Simulation summary

Pd3Cu3In2 in Pmmm by DFT-r2SCAN → a 3.969 Å, unit-cell parameter b 3.977 Å, cell parameter along the c axis 7.562 Å
ScInO3 in R3, Cd substituting for In (site 1 of 2), 1 in 8 by DFT-r2SCAN → a 5.463 Å, cell parameter along the c axis 15.10 Å, average distance from the impurity site to the 6 nearest atoms 2.239 Å, volume change per atom 0.906 %
MoAs (molybdenum monoarsenide) in P3m1, silicon substituting for arsenic (Si_{As}), 1 in 18 by DFT-r2SCAN → a 3.339 Å, cell parameter along the c axis 3.329 Å, average distance from the impurity site to the 6 nearest atoms 2.525 Å, volume change per atom -0.468 %
Ba2N2At in P-1, europium substituting for barium (Eu_{Ba}), 1 in 12 by DFT-PBEsol → a 4.392 Å, unit-cell parameter b 7.262 Å, cell parameter along the c axis 8.665 Å, average distance from the impurity site to the 5 nearest atoms 2.534 Å, volume change per atom -1.803 %
Hf6Fe5Rh in C2/m, Zn substituting for Fe (site 2 of 3), 1 in 10 by DFT-PBEsol → a 7.695 Å, unit-cell parameter b 13.30 Å, cell parameter along the c axis 4.435 Å, average distance from the impurity site to the 8 nearest atoms 2.745 Å, volume change per atom 1.405 %
Cu3Nb2O8 in P-1, W substituting for Nb, 1 in 4 by DFT-r2SCAN (remark: not the ground state) → a 5.191 Å, unit-cell parameter b 5.479 Å, cell parameter along the c axis 5.991 Å, average distance from the impurity site to the 6 nearest atoms 1.951 Å, volume change per atom -0.394 %
ZrV2WN2 in Pmma by DFT-r2SCAN → a 4.364 Å, unit-cell parameter b 4.366 Å, cell parameter along the c axis 7.454 Å, crystallographic density Dx 9.469 g cm⁻³, average distance from each atom to its closest neighbor 2.119 Å, average distance d_avg from N to the 6 nearest atoms 2.200 Å
Ta3W2Mo2 in Fmmm by DFT-r2SCAN → a 3.202 Å, unit-cell parameter b 4.608 Å, cell parameter along the c axis 31.51 Å, crystallographic density Dx 15.75 g cm⁻³, average distance from each atom to its closest neighbor 2.722 Å, average distance d_avg from Ta to the 8 nearest atoms 2.806 Å
GaSn7Si6Ge10 in P1, close pair by DFT-r2SCAN → a 10.71 Å, unit-cell parameter b 10.71 Å, cell parameter along the c axis 10.97 Å, minimum distance between the two gallium atoms 2.441 Å
MgLaZn2In in I-4m2 by DFT-r2SCAN → a 4.432 Å, cell parameter along the c axis 11.45 Å, crystallographic density Dx 6.037 g cm⁻³, average distance from each atom to its closest neighbor 2.751 Å, smallest interatomic separation 2.436 Å
MgHg2ZnTe4 in P3m1, silver substituting for zinc (Ag_{Zn}), 1 in 4 by DFT-r2SCAN → a 4.534 Å, cell parameter along the c axis 15.01 Å, average distance from the impurity site to the 4 nearest atoms 2.781 Å, volume change per atom 0.237 %
cubic barium tin oxide in Pm-3m, molybdenum substituting for tin (Mo_{Sn}), 1 in 7 by DFT-r2SCAN → a 4.127 Å, average distance from the impurity site to the 6 nearest atoms 2.044 Å, volume change per atom -0.316 %
ScAsO3 in R3m by DFT-r2SCAN → a 5.765 Å, cell parameter along the c axis 7.633 Å
ScCuZnAl in F-43m by DFT-r2SCAN → a 6.248 Å
Si6GeSn5 in Cm by DFT-r2SCAN → a 11.63 Å, unit-cell parameter b 4.142 Å, cell parameter along the c axis 13.93 Å
rock-salt lead(II) selenide, lithium substituting for lead (Li_{Pb}), 1 in 16 by DFT-r2SCAN → a 6.132 Å, average distance from the impurity site to the 6 nearest atoms 2.995 Å, volume change per atom -2.183 %
Ge8SSe5Te2 in Pm, gallium substituting for germanium (Ga_{Ge}) (site 6 of 8), 1 in 16 by r²SCAN+rVV10 → a 9.264 Å, unit-cell parameter b 3.846 Å, cell parameter along the c axis 11.81 Å, average distance from the impurity site to the 3 nearest atoms 2.676 Å, volume change per atom -0.759 %
In2Ga4AlSb7 in Imm2, Sn substituting for Sb (next to 1 Ga and 3 In), 1 in 14 by DFT-r2SCAN → a 4.373 Å, unit-cell parameter b 31.14 Å, cell parameter along the c axis 6.295 Å, average distance from the impurity site to the 4 nearest atoms 2.745 Å, volume change per atom -0.114 %
TiV2NbO8 in Pm, sulfur substituting for oxygen (S_{O}) (site 4 of 8), 1 in 16 by DFT-r2SCAN → a 5.685 Å, unit-cell parameter b 3.694 Å, cell parameter along the c axis 9.326 Å, average distance from the impurity site to the 3 nearest atoms 2.493 Å, volume change per atom -3.782 %
PbCd2STe2 in P3m1 by DFT-r2SCAN → a 4.684 Å, cell parameter along the c axis 11.22 Å
Ti2SnPtS8 in P3m1 by r²SCAN+rVV10 → a 3.518 Å, cell parameter along the c axis 22.74 Å
Fe3PtN in R-3m, carbon substituting for nitrogen (C_{N}), 1 in 7 by DFT-r2SCAN → a 5.446 Å, cell parameter along the c axis 6.673 Å, average distance from the impurity site to the 6 nearest atoms 1.934 Å, volume change per atom 0.360 %
WRh3 in P6_3/mmc, calcium substituting for rhodium (Ca_{Rh}), 1 in 18 by DFT-r2SCAN → a 5.523 Å, cell parameter along the c axis 4.386 Å, average distance from the impurity site to the 12 nearest atoms 2.810 Å, volume change per atom 2.835 %
Zr3TiN4 in I4/mmm by DFT-r2SCAN → a 4.521 Å, cell parameter along the c axis 9.006 Å, crystallographic density Dx 6.812 g cm⁻³, average distance from each atom to its closest neighbor 2.237 Å, smallest interatomic separation 2.210 Å
BiTeSe4 in P-1, Ge substituting for Bi, 1 in 6 by rVV10 → a 4.026 Å, unit-cell parameter b 6.471 Å, cell parameter along the c axis 6.973 Å, average distance from the impurity site to the 6 nearest atoms 2.673 Å, volume change per atom -1.669 %
Mg5In4Ga in P4/mmm, lead substituting for indium (Pb_{In}) (site 2 of 2), 1 in 16 by DFT-r2SCAN → a 3.215 Å, cell parameter along the c axis 21.32 Å, average distance from the impurity site to the 12 nearest atoms 3.210 Å, volume change per atom 0.718 %
Re3P4 in P-1, tungsten substituting for rhenium (W_{Re}) (11-fold site), 1 in 15 by DFT-r2SCAN → a 3.047 Å, unit-cell parameter b 6.040 Å, cell parameter along the c axis 6.281 Å, average distance from the impurity site to the 11 nearest atoms 2.679 Å, volume change per atom 0.412 %
HfRuSb in F-43m by DFT-r2SCAN → a 6.284 Å
Li2ZnGeS4 in Pc, gallium substituting for germanium (Ga_{Ge}), 1 in 4 by DFT-r2SCAN → a 6.273 Å, unit-cell parameter b 6.503 Å, cell parameter along the c axis 10.04 Å, average distance from the impurity site to the 4 nearest atoms 2.272 Å, volume change per atom -0.090 %
Na2TlNbO4 in I-42m by DFT-r2SCAN → a 5.881 Å, cell parameter along the c axis 7.599 Å
VPt6Pd in P4/mmm by DFT-r2SCAN → a 3.903 Å, cell parameter along the c axis 7.810 Å, crystallographic density Dx 18.54 g cm⁻³, average distance from each atom to its closest neighbor 2.716 Å, average distance d_avg from V to the 12 nearest atoms 2.721 Å
Hf3SSeTe4 in P3m1 by r²SCAN+D3(BJ) → a 3.875 Å, cell parameter along the c axis 19.68 Å